Computed values

| Formula | Symmetry | System | Method | Remark | Result | observed |
|---|---|---|---|---|---|---|
| CdLi2SiSe4 | I-4, #82 | +2.4% biaxial strain parallel to (001) | PBE | - | harmonic mean of the directional hole effective masses 0.814 m₀ | - |
| Si6GeC5 | P31m, #157 | uniaxial [11-20] strain of -3% | r2SCAN | - | harmonic mean of the directional hole effective masses 0.527 m₀; axial stress under uniaxial loading (tensile positive) -12.54 GPa | - |
| NbTaLi2O6 | R3, #146 | uniaxial [0001] strain of +3.6% | LDA | - | harmonic mean of the directional hole effective masses 1.978 m₀; total energy per atom referenced to zero strain 8.980 meV per atom; axial stress under uniaxial loading (tensile positive) 7.891 GPa | - |
| wurtzite cadmium sulphide | - | +2.4% biaxial strain parallel to (11-20) | PBEsol | - | harmonic mean of the directional hole effective masses 0.304 m₀; total energy per atom referenced to zero strain 6.894 meV per atom; avg. in-plane stress (+ = tension) 2.025 GPa | unstrained CdS (P63mc): hole mass 0.8 m_e (300 K) |
| Sn2ZrHfSe8 | C2, #5 | -3% biaxial strain parallel to (010) | PBEsol | doubtful | harmonic mean of the directional hole effective masses 0.642 m₀ | - |
| zirconium germanate | P-4m2, #115 | - | LDA | doubtful | harmonic mean of the directional hole effective masses 1.493 m₀ | - |
| SnZnO2 | P4mm, #99 | P = 4 GPa | LDA | - | harmonic mean of the directional hole effective masses 0.474 m₀ | - |
| cubic caesium antimonide | - | P = 0.5 GPa | PBEsol | - | harmonic mean of the directional hole effective masses 0.612 m₀ | - |
| Al5Y2BN8 | P3m1, #156 | P = 9 GPa | PBE | - | harmonic mean of the directional hole effective masses 0.834 m₀ | - |
| CsCl-type cesium hydride | Pm-3m, #221 | +2.25% [110]/[001] shear strain | r2SCAN | - | harmonic mean of the directional hole effective masses 0.533 m₀ | - |
| SnCdMgGeO6 | R3, #146 | - | GLLB-SC | - | harmonic mean of the directional hole effective masses 2.159 m₀ | - |
| LiAlO2 | P41212 | +1% biaxial strain in the (001) plane, other dimensions held | PBEsol | - | harmonic mean of the directional hole effective masses 2.529 m₀; total energy per atom referenced to zero strain 1.032 meV per atom; avg. in-plane stress (+ = tension) 2.030 GPa | - |
| zincblende gallium(III) arsenide | - | -1.6% biaxial strain parallel to (001) | PBE | doubtful: the gap is so narrow that the bands may be inverted | harmonic mean of the directional hole effective masses 0.042 m₀ | unstrained GaAs (zincblende, F-43m): hole mass 0.45 m_e |
| zincblende copper iodide | - | - | PBEsol+D3 | - | harmonic mean of the directional hole effective masses 0.408 m₀ | hole mass 1.4 m_e (from emission band temperature shift, exciton-electron collision emission) |
| cesium hexachlorotitanate | Fm-3m, #225 | P = 4.5 GPa | TASK | doubtful | harmonic mean of the directional hole effective masses 1.577 m₀ | - |
| In2Sc3N5 | I4/mmm, #139 | uniaxial strain ∥ [001]: +2.25%, transverse dimensions constant | PBE | - | harmonic mean of the directional hole effective masses 0.531 m₀; total energy per atom referenced to zero strain 4.813 meV per atom; axial stress under uniaxial loading (tensile positive) 5.641 GPa | - |